Simulation summary

Calculations on intermetallic Pt$_{6}$AgIn (space group P4/mmm) with LDA yield a density of states within about 0.4 eV of the Fermi level of 0.836 states/eV per atom.
Calculations on a substitutional iron impurity at the aluminum site (FeAl) (6-fold site) in intermetallic Pt$_{2}$Al$_{3}$ (space group P$\bar{3}$m1) (on 1 of 18 sublattice sites) with PBEsol yield a density of states within about 0.4 eV of the Fermi level of 0.286 states/eV per atom, a spin polarisation near the Fermi level of -23.94 %, a net spin moment of the cell of 3.471 μB and a largest spin moment on one atom of 3.042 μB.
With HSE06, we obtain for a substitutional silver impurity at the platinum site (AgPt) in intermetallic Pt$_{2}$Sn$_{3}$ (space group P6$_{3}$/mmc) (25% Ag doping) a density of states within about 0.4 eV of the Fermi level of 0.289 states/eV per atom.
Calculations on MgIrZn (space group C2/m) with r2SCAN+SOC yield a density of states within about 0.4 eV of the Fermi level of 0.486 states/eV per atom.
Calculations on a neutral Al vacancy (9-fold site) in BaPtAl6 (space group P4/mmm) (32-atom cell) with mBEEF yield a density of states within about 0.4 eV of the Fermi level of 0.335 states/eV per atom.
With MS0, we obtain for a neutral vacant yttrium site (VY) in NiCoY$_{2}$B$_{2}$N$_{2}$ (space group P$\bar{4}$m2) (periodic cell with 32 atoms) a density of states within about 0.4 eV of the Fermi level of 0.222 states/eV per atom.
With BEEF-vdW, we obtain for a substitutional nickel impurity at the cobalt site (NiCo) in Heusler AlCo$_{2}$Nb (on 1 of 16 sublattice sites) a density of states within about 0.4 eV of the Fermi level of 0.461 states/eV per atom, a spin polarisation near the Fermi level of 17.67 %, a net spin moment of the cell of 15.93 μB and a largest spin moment on one atom of 1.092 μB.
With BEEF-vdW, we obtain for neutral interstitial boron (B$_\text{i}$) in intermetallic SrZn$_{2}$In (space group R3m) (periodic cell with 32 atoms) a density of states within about 0.4 eV of the Fermi level of 0.484 states/eV per atom.
With HSE06, we obtain for NiPd$_{2}$SiGe$_{3}$ (space group Cm) a density of states within about 0.4 eV of the Fermi level of 0.301 states/eV per atom.
Calculations on Ge substituting for Al in ScFe2Al4 (space group I4/mmm) (1 in 16) with HSEsol yield a density of states within about 0.4 eV of the Fermi level of 0.367 states/eV per atom, a spin polarisation near the Fermi level of -17.09 %, a net spin moment of the cell of 18.8 μB and a largest spin moment on one atom of 2.791 μB.
Calculations on a neutral vacant germanium site (VGe) (site 11 of 14) in SnGe$_{14}$C (space group P3m1) (periodic cell with 48 atoms) with HSE06 yield a density of states within about 0.4 eV of the Fermi level of 0.135 states/eV per atom.
Calculations on a substitutional aluminum impurity at the tin site (AlSn) in intermetallic MgLaSn (space group P6$_{3}$/mmc) (on 1 of 12 sublattice sites) with PBEsol yield a density of states within about 0.4 eV of the Fermi level of 0.459 states/eV per atom.
Calculations on In$_{2}$PSb (space group P$\bar{3}$m1) with r2SCAN+D3(BJ) yield a density of states within about 0.4 eV of the Fermi level of 0.378 states/eV per atom.
Calculations on V$_{3}$Ti$_{4}$C$_{2}$N$_{5}$ (space group P$\bar{1}$) with PBEsol yield a density of states within about 0.4 eV of the Fermi level of 0.470 states/eV per atom.
Calculations on FeIr2 (space group P-3m1) with r2SCAN yield a density of states within about 0.4 eV of the Fermi level of 0.925 states/eV per atom, a spin polarisation near the Fermi level of -5.25 % and a largest spin moment on one atom of 3.051 μB.
With PBEsol, we obtain for intermetallic YRhPt (space group Imma) (remark: doubtful: it relaxed to a cell whose proportions differ from the given one's by over 8%) a density of states within about 0.4 eV of the Fermi level of 0.741 states/eV per atom.